transition-state theory on ωB97M-V//r2SCAN+rVV10 gives the reaction [C2H3O2]* + RuCp2 → C5H5* + [C2H3O2]Ru(C5H5) (RuCp2 = bis(cyclopentadienyl)ruthenium) at a full inhibitor layer of acetic acid (bound by AcOH + OH* → C2H3O2* + H2O; 3.4 per nm²) on amorphous SiO2 with 4.1 OH per nm² (1.45 nm² cell, gas at 10 Pa) (remark: not checked against measurements; from a constrained structure, not a true saddle; one patch of a glass that a learned potential made; the separated products may be too high; the slab has a lower form; with estimated vibrations) a lg(r_net / s⁻¹) per site, competing pathways excluded, T = 150 °C of -41.1, a lg(r_net / s⁻¹) per site, competing pathways excluded, T = 250 °C of -33.4 and a lg(r_net / s⁻¹) per site, competing pathways excluded, T = 350 °C of -28.1.
transition-state theory on ωB97M-V//r2SCAN+rVV10 gives the reaction HfCp(NMe2)3 → Hf(C5H5)(NMe2)2* + NMe2* (HfCp(NMe2)3 = (cyclopentadienyl)tris(dimethylamido)hafnium) on amorphous HfO2 surface with an OH density of 6.7 nm⁻² (10 Pa gas pressure, 1.19 nm² cell) (remark: r2SCAN+rVV10 missed its lab check on sticking probabilities; a higher saddle may lie on the way; includes a rearrangement of the surface; no saddle was found; one patch of a glass that a learned potential made; the path is probably at a poor site; the product can fall back, so it assumes a further step that takes 1 s; with estimated vibrations) a lg(r_net / s⁻¹) per site, competing pathways excluded, T = 150 °C of -4.2, a lg(r_net / s⁻¹) per site, competing pathways excluded, T = 250 °C of -5.9, a lg(r_net / s⁻¹) per site, competing pathways excluded, T = 350 °C of -8.2 and a lg(r_net / s⁻¹) per site, competing pathways excluded, T = 450 °C of -9.9.
transition-state theory on r2SCAN+rVV10 gives the reaction O-[C2H5]* + MoCl5 → O-MoCl4* + [C2H5]Cl at a full inhibitor layer of iodoethane (bound by EtI + H* → C2H5* + HI; 4.5 per nm²), less one molecule per cell, on amorphous Al2O3 surface with an OH density of 7.2 nm⁻² (10 Pa gas pressure, 1.11 nm² cell) (remark: not checked against measurements; one patch of a glass that a learned potential made; the slab has a lower form; with estimated vibrations) a lg(r_net / s⁻¹) per site, competing pathways excluded, T = 250 °C of -4.8, a lg(r_net / s⁻¹) per site, competing pathways excluded, T = 400 °C of -3.9 and a lg(r_net / s⁻¹) per site, competing pathways excluded, T = 550 °C of -3.3.
transition-state theory on r2SCAN+rVV10 gives the reaction Ru(EtCp)2 → C14H17Ru* + H* (by C-H scission; Ru(EtCp)2 = bis(ethylcyclopentadienyl)ruthenium) at a full inhibitor layer of butylphosphonic acid (bound by BuPO3H2 → PC4H10O3* + ½ H2; 5.7 per nm²) on clean (0001) surface of ruthenium (10 Pa gas pressure, 1.57 nm² cell) (remark: not checked against measurements; a structure isn't fully relaxed; a surface atom is drawn up, over an unknown barrier; from a constrained structure, not a true saddle; the final products' energy is unknown; the reference layer relaxed to a lower form; with estimated vibrations) a lg(r_net / s⁻¹) per site, competing pathways excluded, T = 150 °C of -90.7, a lg(r_net / s⁻¹) per site, competing pathways excluded, T = 250 °C of -73.7 and a lg(r_net / s⁻¹) per site, competing pathways excluded, T = 350 °C of -62.1.
transition-state theory on ωB97M-V//r2SCAN+rVV10 predicts that the reaction N-H* + Si2Cl6 → N-SiCl3* + SiHCl3 on amorphous Si3N4 with 4.3×10¹⁴ cm⁻² NH2 and 4.3×10¹⁴ cm⁻² NH (10 Pa gas pressure, 1.16 nm² cell) (remark: r2SCAN+rVV10 missed its lab check on sticking probabilities; a higher saddle may lie on the way; includes a surface proton's move; its edge-sharing tetrahedra may be unusually reactive; one patch of a glass that a learned potential made; the slab has a lower form; with estimated vibrations) has a lg(r_net / s⁻¹) per site, competing pathways excluded, T = 150 °C of 3.2, a lg(r_net / s⁻¹) per site, competing pathways excluded, T = 250 °C of 2.5, a lg(r_net / s⁻¹) per site, competing pathways excluded, T = 350 °C of 1.8 and a lg(r_net / s⁻¹) per site, competing pathways excluded, T = 450 °C of 1.3.
transition-state theory on rev-vdW-DF2//r2SCAN+rVV10 predicts that the reaction Hf(MeCp)2Me(OMe) → C14H19HfO* + H* (by C-H scission; Hf(MeCp)2Me(OMe) = methoxo(methyl)bis(methylcyclopentadienyl)hafnium) at a full inhibitor layer of acetic acid (bound by AcOH → C2H3O2* + ½ H2; 7.4 per nm²), less one molecule per cell, on clean (110) surface of tungsten (10 Pa gas pressure, 1.48 nm² cell) (remark: not checked against measurements; a product has no bond to the surface, and might desorb; an unconfirmed saddle; assumes that the H is carried off; with estimated vibrations) has a lg(r_net / s⁻¹) per site, competing pathways excluded, T = 150 °C of -26.9, a lg(r_net / s⁻¹) per site, competing pathways excluded, T = 250 °C of -22.6 and a lg(r_net / s⁻¹) per site, competing pathways excluded, T = 350 °C of -19.6.